First-principles data

HSE predicts that Pb3SeTe2 (space group Immm) (biaxial ε∥ = +2%, (001) plane) has a distance from Se to its farthest first-shell neighbor of 3.274 Å and a strain component in the direction normal to (001) of -1.338 %.